{"formula": "amorphous InGaZnO_x (In/Ga/Zn molar ratio 1/3/2)", "case": "O atom (neighbours Ga at 1.86 Å (which has 4 O), Ga at 1.99 Å (4 O), Zn at 2.00 Å (4 O), In at 2.38 Å (5 O); 2.38 Å from the defect) at an O vacancy holding one H (charge +1; as H on metal; the missing O was bonded to 2 In and 1 Ga; nearest metals Ga at 1.8 Å, In at 2.1 Å, In at 2.2 Å, Ga at 3.1 Å and Ga at 3.2 Å)", "xc": "r2SCAN meta-GGA", "remark": "not checked against measurements; a learned potential made the glass; without the cell's charged background, about 0.2 eV higher per unit of positive charge; with the core hole its sign may differ", "initial-state contribution to the O 1s binding energy shift from the average over O atoms in the defect-free film [eV]": 0.78, "change in the atom's initial-state O 1s binding energy on introducing the defect [eV]": 0.60}